NbW, film with its surfaces parallel to the (111) planes, thickness ≈ 7 Å, Ta substituted for the outermost Nb
functional: DFT (LDA)
workfunction: 3.94 eV